Simulation summary

Hf4AlC3 (hafnium aluminum carbide) [P63/mmc, no. 194], N at the C position (N_C) (site 1 of 2), 16.7% N substitution
functional: LDA (VWN)
density of states within about 0.4 eV of the Fermi level: 0.295 states/eV per atom

Rh-Sn compound RhSn [P-3m1, no. 164], Cu at the Rh position (Cu_Rh), on 1 of 18 sublattice sites
functional: HSE
density of states within about 0.4 eV of the Fermi level: 0.325 states/eV per atom

ordered PtS0.75Se1.25, N at the Se position (N_Se) (site 4 of 5) in a sheet, 10% N substitution
functional: GGA-PBEsol
density of states within about 0.4 eV of the Fermi level: 0.129 states/eV per atom

Sr-Mg compound Sr8Mg [I4/mmm, no. 139]
functional: rev-vdW-DF2
density of states within about 0.4 eV of the Fermi level: 1.264 states/eV per atom

Ca-Mg-Cu compound CaMgCu [P4/nmm, no. 129], neutral missing Ca atom (V_Ca), 48-atom simulation cell
functional: r²SCAN
density of states within about 0.4 eV of the Fermi level: 0.540 states/eV per atom

V-Sn compound V3Sn [P4/mmm, no. 123], In at the Sn position (In_Sn), on 1 of 8 sublattice sites
functional: r2SCAN+SOC
density of states within about 0.4 eV of the Fermi level: 0.867 states/eV per atom

Mg-La-Ag compound Mg2LaAg [F-43m, no. 216], K at the La position (K_La), on 1 of 8 sublattice sites
functional: SOGGA
density of states within about 0.4 eV of the Fermi level: 0.613 states/eV per atom

RhZnSb (rhodium zinc antimonide) [F-43m, no. 216]
functional: GGA-PBEsol
density of states within about 0.4 eV of the Fermi level: 0.549 states/eV per atom

ScZr2As (scandium zirconium arsenide) [Cmcm, no. 63]
functional: DFT-LDA
density of states within about 0.4 eV of the Fermi level: 0.922 states/eV per atom

PdAu14In [Amm2]
functional: optPBE-vdW
density of states within about 0.4 eV of the Fermi level: 0.288 states/eV per atom

Pt4SSe2Te5 [P3m1], neutral Se vacancy (site 2 of 2), 36-atom cell
functional: r²SCAN
density of states within about 0.4 eV of the Fermi level: 0.371 states/eV per atom

Ca8Sb5P [I-4], neutral B interstitial, 28-atom cell
functional: r2SCAN+rVV10
density of states within about 0.4 eV of the Fermi level: 0.357 states/eV per atom

ordered SnS1.5Te0.5 [P3m1, no. 156], neutral Sn interstitial (Sn_i), 24-atom simulation cell
functional: HSE12s
density of states within about 0.4 eV of the Fermi level: 0.248 states/eV per atom

Zr-Pd-Zn compound Zr3Pd2Zn [P4mm, no. 99], In at the Pd position (In_Pd) (13-fold site), on 1 of 8 sublattice sites
functional: TM
density of states within about 0.4 eV of the Fermi level: 0.753 states/eV per atom

1T-titanium(IV) selenide [P-3m1, no. 164], Lu at the Ti position (Lu_Ti), 5.56% Lu substitution
functional: rMS-RPBEl
density of states within about 0.4 eV of the Fermi level: 0.242 states/eV per atom

Pd5S2 (palladium sulfide) [P-1, no. 2], neutral missing S atom (V_S), 28-atom simulation cell
functional: MS-B86bl
density of states within about 0.4 eV of the Fermi level: 0.601 states/eV per atom

Y3PtPd2In3 [P31m]
functional: HSE
density of states within about 0.4 eV of the Fermi level: 0.547 states/eV per atom

Cs2MgPbP2 (cesium magnesium lead phosphide) [P-4m2, no. 115]
functional: r2SCAN-L
density of states within about 0.4 eV of the Fermi level: 0.200 states/eV per atom

Fe-Ga-Al compound FeGa4Al [I4/mcm, no. 140]
functional: HSE
density of states within about 0.4 eV of the Fermi level: 0.309 states/eV per atom
spin polarisation near the Fermi level: -27.49 %
largest spin moment on one atom: 2.469 μB

Ba2Nb5O9 [P4/mmm], Pb substituting for Nb (5-fold site), 1 in 10
functional: GGA-PBEsol
density of states within about 0.4 eV of the Fermi level: 0.217 states/eV per atom

FeB-type YCu [Pnma, no. 62]
functional: r2SCAN+rVV10
density of states within about 0.4 eV of the Fermi level: 0.688 states/eV per atom

PtPd3In4 [R3], neutral Pd-on-In antisite (next to 6 In, 6 Pd and 1 Pt), 32-atom cell
functional: vdW-DF
density of states within about 0.4 eV of the Fermi level: 0.389 states/eV per atom

Fe-Pt-Pd-Ni compound Fe5Pt2PdNi2 [P4mm, no. 99]
functional: AM05
density of states within about 0.4 eV of the Fermi level: 0.878 states/eV per atom
spin polarisation near the Fermi level: -55.57 %
largest spin moment on one atom: 2.944 μB

Mn-Co-Ga compound Mn2Co3Ga [P-3m1, no. 164], neutral Mn antisite on the Co site (Mn_Co) (next to 3 Ga and 5 Mn), 36-atom simulation cell
functional: SOGGA
remark: doubtful
density of states within about 0.4 eV of the Fermi level: 0.686 states/eV per atom
spin polarisation near the Fermi level: 70.30 %
net spin moment of the cell: 46.01 μB
largest spin moment on one atom: 2.698 μB